Simulation summary

compound & case & method & remark & result \\
\hline
t-phase Hf0.5Zr0.5O2 (P42/nmc) with 3.12% Ca (cation-site basis) and 1.56% compensating O vacancies (O-site basis) & in-plane cell vectors of the polar phase's (111) plane scaled by +2% biaxial strain, own orientation of lowest energy, one special quasi-random Zr16Hf15CaO63 cell & r²SCAN+rVV10 & the tetragonal cell is distorted, and is tetragonal only on average & average Bader charge per Ca atom 1.58 e; average Bader charge per Hf atom 2.73 e; average Bader charge per Zr atom 2.69 e; average Bader charge per O atom -1.36 e \\
polar orthorhombic (Pca21) HfO2 with Ca on 3.12% of the cation sites and compensating vacancies on 1.56% of the O sites & in-plane cell vectors of the polar phase's (111) plane scaled by +3% biaxial strain, own orientation of lowest energy, one special quasi-random Hf31CaO63 cell & r²SCAN+rVV10 & - & average Bader charge per Ca atom 1.58 e; average Bader charge per Hf atom 2.73 e; average Bader charge per O atom -1.37 e \\
polar orthorhombic (Pca21) ZrO2 with Ca on 3.12% of the cation sites and compensating vacancies on 1.56% of the O sites & (001) film at +1% biaxial strain, one quasi-random Zr31CaO63 cell & r²SCAN+rVV10 & - & average Bader charge per Ca atom 1.58 e; average Bader charge per Zr atom 2.69 e; average Bader charge per O atom -1.35 e \\